Calculated properties

PBEsol gives monoclinic Pb2ZnMg2 in P2/c a mean distance from the Pb site to its 9 nearest neighbours of 3.238 Å.